Calculated properties

Task: estimate the rev-vdW-DF2 on r2SCAN+rVV10 geometries result for the reaction Si-O + NH3 → Si-NH2 + H-O of one molecule with one Si-O bond in borosilicate glass with four B to 15 Si (modelled as Si30B8O72) (at one 1.63 Å bond picked for a low transition state and for a low product, with the attacked Si bonded to 4 O, and the leaving O to 1 B and 1 Si at an angle of 137° to the bond) (remark: the same calculation in r2SCAN+rVV10 missed its lab check on reaction energies; the glass is a bond-switching model).
Answer: overall reaction energy from the free gas molecule and guest-free glass to the product (negative if downhill) -0.20 eV

Task: estimate the r2SCAN+rVV10//rev-vdW-DF2 result for the fragmentation of adsorbed SiBr₂N(CH₃)₂ into N(CH₃)₂ and SiBr₂ adspecies on Si-terminated Mo₅Si₃(110) (remark: not checked against measurements).
Answer: ΔE_r (each adsorbed species calculated separately) -0.58 eV

Task: estimate the r2SCAN+rVV10//rev-vdW-DF2 result for the reaction CHCHCCHCHCHC* → CCHCHCHC* + C2H2* on Pt(111) (remark: not checked against measurements).
Answer: ΔE_r (each adsorbed species calculated separately) 0.06 eV

Task: estimate the rev-vdW-DF2//r2SCAN+rVV10 result for the etch step (*Si)2SiBr2 + F2(g) → (*Si)SiBr2F + *SiF (F2 breaking the Si-Si back bond; once the site has reacted with 1 Br2) on silicon (100) surface in the 2×1 reconstruction with one bromine atom at each end of every dimer (cell area 1.18 nm²) (remark: not checked against measurements; includes the strain of a crowded layer; one ligand starts as a bridge to another atom; other bonds change too).
Answer: energy change on forming the product from the separated reactants -7.68 eV

Q: What does RPBE//rev-vdW-DF2 give for CH₂N(ads) → CH₂(ads) + N(ads) on Ti₅Si₃(0001) with mixed Si/Ti termination (remark: not checked against measurements; the program warned about an electronic state; an adsorbed atom has sunk below the surface)?
A: The ΔE_r (each adsorbed species calculated separately) is -2.32 eV.

Task: estimate the r2SCAN+rVV10 result for the etch step F2(g) → F (on a further Ge and a further Si) + F (on the site's own Si), with the surface's Ge-Si parted (the first reaction of F2 near the Si-Ge dimer bond of (*GeH)(*Si)2SiH) on (2×1)-reconstructed Si₀.₅Ge₀.₅(100) surface with each dimer atom terminated by one hydrogen atom (at a site with one Si that starts bonded to H at 1.49, Si at 2.35, Si at 2.36 and Ge at 2.46 Å, 1.22 nm² cell) (remark: not checked against measurements; one random arrangement of the alloy).
Answer: energy change on forming the product from the separated reactants -5.92 eV

Task: estimate the RPBE//rev-vdW-DF2 result for the reaction Sc(cyclo[CCHCHCHCH])(Cp)* → Sc(Cp)* + cyclo[CCHCHCHCH]* on Sc/Si-terminated ScSi(010) (axes c < a < b) (remark: this method puts whole depositions too far uphill).
Answer: ΔE_r (each adsorbed species calculated separately) 1.25 eV

Q: What does optB88-vdW//rev-vdW-DF2 give for the reaction Zr(CH3CH(CH2)CH3)CpCl2* → Zr(CH3C(CH2)CH3)CpCl2* + H* on Al-terminated D023-ZrAl3(110) (remark: this method puts whole depositions too far uphill; a bond is so stretched that an adsorbate may be little more than its pieces)?
A: The ΔE_r (each adsorbed species calculated separately) is 0.21 eV.

Q: What does rev-vdW-DF2 on r2SCAN+rVV10 geometries give for the reaction Si-O + HCl → Si-Cl + H-O of one molecule with one Si-O bond in densified amorphous SiO2 (at one 1.62 Å bond picked as typical, with the attacked Si bonded to 4 O, and the leaving O to 2 Si at an angle of 139° to the bond) (remark: the same calculation in r2SCAN+rVV10 missed its lab check on reaction energies; the glass is a bond-switching model; the attacked bond doesn't fully break)?
A: The overall reaction energy from the free gas molecule and guest-free glass to the product (negative if downhill) is 1.90 eV.

Task: estimate the rev-vdW-DF2 result for the reaction CH2CHCHO* + O* → CH2CHCO* + OH* on Ni(111) (remark: not checked against measurements).
Answer: ΔE_r (each adsorbed species calculated separately) 0.19 eV

Q: What does optB88-vdW//rev-vdW-DF2 give for the reaction Rh(CH2CHCHCH2)(Cp)* → Rh(CH2CHCHCH2)* + (Cp)* on Rh(100) (remark: this method puts whole depositions too far uphill; an adsorbate's ring lies on the surface, and has nearly left its metal)?
A: The ΔE_r (each adsorbed species calculated separately) is -0.87 eV.

Task: estimate the rev-vdW-DF2 result for the reaction SiH2I2* → SiHI2* + H* on Si-terminated NiSi2(111) precovered with 1.7 PF3 per nm² (1.15 nm² cell) (remark: not checked against measurements; an adsorbed state may be short-lived).
Answer: ΔE_r (each adsorbed species calculated separately) -1.03 eV

Task: estimate the r2SCAN+rVV10//rev-vdW-DF2 result for the reaction Ru(acac)2(CO)2* → Ru(acac)2(CO)* + CO* on Ru(10-11) (acac: acetylacetonate) (remark: this method puts whole depositions too far uphill).
Answer: ΔE_r (each adsorbed species calculated separately) -0.94 eV

Q: What does RPBE//rev-vdW-DF2 give for the fragmentation of adsorbed Al(C₂H₅)₂Cl into Al(C₂H₅)Cl and C₂H₅ adspecies on Al-terminated NiAl(100) (remark: this method puts whole depositions too far uphill)?
A: The ΔE_r (each adsorbed species calculated separately) is -0.71 eV.

Q: What does RPBE//r2SCAN+rVV10 give for the reaction AlMe2Cl → AlMeCl* + Me* (dissociative adsorption) on bare monoclinic HfO₂(-111) (cell area 1.31 nm²) (remark: not checked against measurements; other bonds change too)?
A: The E(product) − E(separated reactants) is -0.66 eV.

Q: What does PBE0-D3(BJ) on r2SCAN+rVV10 geometries give for the reaction Si-CH3 + CH3OH → Si-OCH3 + CH4 of one molecule with one Si-CH3 bond in hydrogenated a-SiC containing 42 atom % H (Si₄₀C₄₄H₆₀ supercell) (single reactive Si–C bond (1.87 Å, chosen for low TS energy), attacked Si coordinated to 1 H and 3 C, leaving C coordinated to 3 H and 1 Si, making 107°, 112° and 114° with the bond) (remark: the same calculation in r2SCAN+rVV10 missed its lab check on reaction energies; the glass is a bond-switching model)?
A: The final-state energy relative to the free reactant molecule and pristine glass (by-product in the gas phase, negative if exoergic) is -1.10 eV.

Q: What does RPBE//r2SCAN+rVV10 give for the reaction O-H* + InMe2(dmp) → O-InMe(dmp)* + CH4 (first ligand exchange; dmp = 3-dimethylaminopropyl) on a-InGaZnO₄ (6.9 OH/nm²) (cell area 1.16 nm²) (remark: not checked against measurements; one patch of a glass that a learned potential made)?
A: The ΔE from infinitely separated reactants to infinitely separated products is -1.15 eV, the ΔE_rxn from separated reactants to products still adsorbed on the surface is -0.99 eV and the volatile by-product desorption energy is -0.16 eV.

Q: What does r2SCAN+rVV10//rev-vdW-DF2 give for the reaction AlH(Me-amd)* → AlH* + Me-amd* on Al/Cu-terminated η2-CuAl(001) (axes b < c < a) (Me-amd: N,N'-dimethylacetamidinate) (remark: this method puts whole depositions too far uphill)?
A: The ΔE_r (each adsorbed species calculated separately) is 0.19 eV.

Task: estimate the rev-vdW-DF2 on r2SCAN+rVV10 geometries result for the reaction Si-O + HF → Si-F + H-O of one molecule with one Si-O bond in Y₂Si₂O₇ in non-crystalline form (scission of a representative 1.67 Å bond, with 4 O around the attacked silicon and 2 Si subtending 123° at the leaving oxygen) (remark: the same calculation in r2SCAN+rVV10 missed its lab check on reaction energies; a learned potential made the glass; other bonds change too; the search is unsure in glasses with a metal).
Answer: overall reaction energy from the free gas molecule and guest-free glass to the product (negative if downhill) 0.33 eV

Q: What does RPBE//rev-vdW-DF2 give for the reaction TaCp2* + H* → Ta(Cp)* + CpH* on Si-terminated TaSi2(10-12) (remark: this method puts whole depositions too far uphill)?
A: The ΔE_r (each adsorbed species calculated separately) is -1.37 eV.

Task: estimate the HSE06-D3(BJ)//r2SCAN+rVV10 result for the etch step (*Ge)(*GeH)2GeBr + Br2(g) → (*Ge)(*GeH)GeBr2 + *GeHBr (Br2 breaking the Ge-Ge chain bond) on Ge(110):H with one H per top Ge (1.36 nm² supercell) (remark: not checked against measurements; a ligand bridges two atoms, which the equation doesn't show; other bonds change too).
Answer: energy of the product relative to the separated reactants 0.08 eV

Q: What does rev-vdW-DF2 give for cyclo[CH(SiCl₃)CHCHCHCH]* dissociating to (Cp)* + SiCl₃* on the silicon/titanium-terminated C54-TiSi₂(131) surface (axes a < b < c) (remark: not checked against measurements)?
A: The ΔE_r (each adsorbed species calculated separately) is -2.20 eV.

Task: estimate the RPBE//rev-vdW-DF2 result for CH₃C(CH)NCCHN(ads) → CH₂C(CH)NCCHN(ads) + H(ads) on CoSi₂(110) with mixed Co/Si termination (remark: not checked against measurements).
Answer: ΔE_r (each adsorbed species calculated separately) 0.87 eV

Task: estimate the r2SCAN+rVV10//rev-vdW-DF2 result for the dissociation of adsorbed SiCl₃OCH₃ into adsorbed SiCl₂OCH₃ and adsorbed Cl on the Si-terminated (021) surface of ZrSi₂ (c < a < b setting) (remark: not checked against measurements; an adsorbed state has a lower form, perhaps behind a barrier).
Answer: ΔE_r (each adsorbed species calculated separately) -1.98 eV

Q: What does optB88-vdW//rev-vdW-DF2 give for Hf(NH)I₃(ads) → HfNI₃(ads) + H(ads) on HfN(100) with mixed Hf/N termination (remark: this method puts whole depositions too far uphill)?
A: The ΔE_r (each adsorbed species calculated separately) is 0.22 eV.

Task: estimate the r2SCAN on r2SCAN+rVV10 geometries result for the reaction Si-H + HBr → Si-Br + H2 of one molecule with one Si-H bond in a-SiCN:H (21 at.% H, Si₄₆N₃₂C₂₆H₂₈) (at one 1.49 Å bond picked for a low transition state, with the attacked Si bonded to H at 1.49, N at 1.81, C at 1.94 and C at 2.13 Å, and the leaving H to 1 Si) (remark: the same calculation in r2SCAN+rVV10 missed its lab check on reaction energies; the glass is a bond-switching model; this glass's gap and easiest reactions may be those of defects).
Answer: final-state energy relative to the free reactant molecule and pristine glass (by-product in the gas phase, negative if exoergic) -0.53 eV

Q: What does rev-vdW-DF2 give for the reaction Al(CH3CH(CH2)CH3)2(acac)* → Al(CH3CH(CH2)CH3)2* + acac* on Al/Cu-terminated θ-CuAl2(101) (acac: acetylacetonate) (remark: this method puts whole depositions too far uphill)?
A: The ΔE_r (each adsorbed species calculated separately) is 0.07 eV.

Task: estimate the RPBE//rev-vdW-DF2 result for the reaction Cu(P(CH3)3)(Cp)* → Cu(Cp)* + P(CH3)3* on Cu(111) (remark: this method puts whole depositions too far uphill).
Answer: ΔE_r (each adsorbed species calculated separately) -0.58 eV

Q: What does r2SCAN+rVV10//rev-vdW-DF2 give for SiH₄* → SiH₃* + H* over Si-terminated NbSi₂(10-12) in the presence of 7.8 CH₃ per nm² (supercell area of 1.53 nm²) (remark: not checked against measurements; the surface itself rearranges; the layer rearranges into a higher form than its reference, and a lower one may exist; may include a further rebuilding of the surface)?
A: The ΔE_r (each adsorbed species calculated separately) is -0.69 eV.

Q: What does RPBE//rev-vdW-DF2 give for the reaction Si2H6* + Cl* → SiH3SiH2* + HCl* on Si-terminated IrSi(011) (axes b < a < c) precovered with 8.9 Cl per nm² (supercell area of 1.57 nm²) (remark: not checked against measurements)?
A: The ΔE_r (each adsorbed species calculated separately) is -0.50 eV.

Q: What does optB88-vdW//rev-vdW-DF2 give for the reaction Al(CH₃)₃* → Al(CH₃)₂* + CH₃* on Al-terminated Al₃Ti(110) whose surface already holds 3.6 CH₃CH(CH₃)O per nm² (supercell area of 1.4 nm²) (remark: this method puts whole depositions too far uphill; an adsorbed state may be short-lived; the layer rearranges into a higher form than its reference, and a lower one may exist)?
A: The ΔE_r (each adsorbed species calculated separately) is -0.43 eV.

Q: What does r2SCAN+rVV10//rev-vdW-DF2 give for the reaction Ru(Me-amd)2(CO)* → Ru(Me-amd)2* + CO* on Al/Ru-terminated RuAl(110) (Me-amd: N,N'-dimethylacetamidinate) (remark: this method puts whole depositions too far uphill; the slab's lower magnetic state isn't used)?
A: The ΔE_r (each adsorbed species calculated separately) is -0.74 eV.